Simulation summary

When orthorhombic TaTiCo6 (Pmm2, #25) is calculated with DFT-PBEsol, the heat of formation is -0.21 eV/atom. When cubic Nb6CoPt (Pm-3, #200) is calculated with PET-OMat-S (machine-learned potential), the heat of formation is -0.23 eV/atom. We ran DFT-PBEsol on Cs2MgCdAg2S4 (C222) and found that its heat of formation is -0.87 eV/atom. When TiNi3Si2 (P-6m2) is calculated with RPA@PBEsol (remark: doubtful: it includes the strain energy of another functional's geometry), the heat of formation is -0.20 eV/atom. We ran DFT-r2SCAN on orthorhombic Sc4PAsBi2 (Imma, #74) (C2/m order with 46% unlike pairs) and found that its heat of formation is -1.21 eV/atom. We ran DFT-HSE06 on tetragonal Ba2Y2O4IBr (P4mm, #99) and found that its heat of formation is -2.96 eV/atom. We ran DFT (LDA) on triclinic NaInAs (P-1, #2) and found that its heat of formation is -0.37 eV/atom. When Cu3As (phase not stated) is measured, the formation enthalpy is -2.8 kcal/mol (298 K). We ran DFT-PBEsol on cubic tricopper arsenide (Cu3As) (Pm-3n, #223) and found that its heat of formation is 0.10 eV/atom. When orthorhombic ordered Ga0.5Al0.5N (Pmm2, #25) is calculated with PET-OMAD-S (machine-learned potential), the heat of formation is -1.04 eV/atom. We ran PET-OMat-S (machine-learned potential) on triclinic Mn2FePtNi4Pd4 (P1, #1) and found that its heat of formation is -0.14 eV/atom. When orthorhombic Au2BiScSe4 (Amm2, #38) is calculated with PET-OMAD-S (machine-learned potential), the heat of formation is -0.42 eV/atom. We ran DFT-r2SCAN on orthorhombic NaTi2O4 (Pnma, #62) and found that its heat of formation is -3.07 eV/atom.